Simulation summary

1. lanthanum yttrium scandium telluride (La2Y3ScTe6) (P-1, #2), neutral Sc_{Y} (site 1 of 2), 36-atom supercell: r2SCAN average nearest-neighbor outward relaxation at the defect site -0.074 Å, max. displacement of host atoms 0.105 Å
2. intermetallic Ag2PdSn (P-6m2, #187), (11-20) facet, d_slab = 9.0 Å: r2SCAN+SOC DOS within ~0.2 eV of E_F 0.474 states/eV per atom
3. intermetallic Co2AgAl (P-6m2, #187): r2SCAN average volume per atom 13 Å3/atom
4. NaBa3RuO6 (R-3c), K substituting for Ba, 1 in 12: HSE06 (remark: not the ground state; doubtful: the k-mesh, or the interpolation on it, may be too coarse) calculated occupied-unoccupied gap 0.072 eV
5. intermetallic Sc4Ag2ZnGa (R-3m, #166): r2SCAN+SOC (remark: doubtful: it includes the strain energy of another functional's geometry) formation enthalpy -0.4 eV/atom
6. Mn2Fe2PdNi3 (P4/mmm), (110) surface, 5.6 Å film: PBEsol vacuum work function 4.6 eV
7. Cs2Rb2OBr2 (I4/mmm, #139): DD-PBE0 calculated largest energy gap near the Fermi level 3.779 eV, calculated occupied-unoccupied gap 3.779 eV
8. intermetallic MoRh2Al (P4/mmm, #123), neutral O_{i}, 32-atom supercell: PBEsol DOS within ~0.4 eV of E_F 0.457 states/eV per atom
9. Li2BaGeO4 (I-42m, #121): HSE06 calculated minimum direct band gap 5.723 eV
10. Ti6PtTe2 (P-62m), (10-10) surface, 12.5 Å film: PET-MAD-S 1.6 (machine-learned potential) surface energy per unit area 1.3 J/m2
11. Ta3B4 (Immm), S substituting for B (3-fold site), 1 in 20: optPBE-vdW (remark: doubtful: it includes the strain energy of another functional's geometry) energy of substitution 5.2 eV
12. Ni4Al, (001) film, about 7 Å thick: HSE06 (remark: doubtful: a missing or small moment may come from starting with too little spin, or none) DOS within ~0.2 eV of E_F 0.595 states/eV per atom
13. scandium niobium boride (Sc2NbB6) (P6/mmm, #191), neutral v_{B}, 27-atom supercell, referenced to the pure elements: PET-MAD-S 1.6 (machine-learned potential) formation enthalpy 2.8 eV
14. copper aluminum telluride (CuAlTe2) (I-42d, #122), Li_{Cu}, site fraction 1/8: PBEsol energy of substitution -1.3 eV
15. iron arsenide (Fe5As) (Cmmm, #65), (010) facet, d_slab = 17.8 Å: HSE12s (remark: doubtful: it includes the strain energy of another functional's geometry) surface energy per unit area 2.2 J/m2
16. Sc4PS4 (I4/m), (110) surface, 17.3 Å film: LDA vacuum work function 4.0 eV
17. intermetallic V5Mo4 (I4/mmm, #139): PBEsol lowest zone-centre optic mode frequency (negative when imaginary) 136.5 cm-1
18. Sc3Zr (P-6m2), (11-20) surface, 9.8 Å film: rev-vdW-DF2 DOS within ~0.2 eV of E_F 1.821 states/eV per atom
19. ZrSnSSe3 (Pm), sheet, 1 layer: r2SCAN+D3(BJ) formation enthalpy -0.9 eV/atom
20. TiSn3S6Se2 (P-3m1, #164), neutral S_{i}, 36-atom supercell, referenced to the pure elements: PET-OMat-S+D3(BJ) (machine-learned potential) formation enthalpy 1.2 eV
21. K3WO3F3 (R3, #146), Ba_{K} (site 2 of 3), site fraction 1/12: LDA calculated largest energy gap near the Fermi level 4.369 eV, calculated occupied-unoccupied gap 0.048 eV [experiment: undoped K3WO3F3 (monoclinic, Cm): band gap 4.3 eV (298 K, minimum energy of interband transitions)]
22. BaCaGa6SiGe (Amm2, #38): PET-OMat-S (machine-learned potential) formation enthalpy -0.3 eV/atom
23. Hf3InP (Cmcm): r2SCAN+SOC DOS within ~0.4 eV of E_F 0.605 states/eV per atom
24. AgCuHgGeTe4 (I-4), Cd substituting for Hg, 1 in 5: PBEsol energy of substitution -0.4 eV
25. intermetallic CaY5Ru4 (P4/mmm, #123): PBEsol calculated band-gap energy 0.0 eV
26. silver gold aluminum oxide (AgAuAl2O4) (P-6m2, #187), (11-20) facet, d_slab = 7.2 Å: PBEsol surface energy per unit area 1.4 J/m2
27. yttrium bismuth oxide (Y2BiO2) (I4/mmm, #139), Se_{O}, site fraction 1/10: SevenNet-0 (machine-learned potential) energy of substitution 4.9 eV
28. In2Ga2S3Se3 (Cm, #8), neutral Ga_{i}, 30-atom supercell, referenced to the pure elements: PET-MAD-S 1.6+D3(BJ) (machine-learned potential) formation enthalpy 0.0 eV
29. Be4Fe3RuSi4 (Imm2): r2SCAN average volume per atom 10 Å3/atom
30. scandium gallium germanide (Sc4Ga3Ge) (Pmm2, #25), neutral v_{Sc} (next to 5 Ga and 2 Ge), 32-atom supercell, referenced to the pure elements: r2SCAN+rVV10 formation enthalpy 3.2 eV
31. magnesium chromium telluride (MgCr2Te4) (I4_1/amd, #141), Ti_{Cr}, site fraction 1/8: PBEsol cell parameter a 8.143 Å, c-axis length 11.46 Å, average distance from the impurity site to the 6 nearest atoms 2.780 Å, atomic volume change ΔΩ/Ω_0 0.753 %
32. RbNaMg2Bi2 (P4mm): GAM elastic constant C44 1.99 GPa, Voigt-Reuss-Hill Poisson ratio ν_VRH 0.314, polycrystalline longitudinal sound velocity 2.272 km s⁻¹, polycrystalline transverse sound velocity 1.182 km s⁻¹, elastic Debye temperature θ_D 118.2 K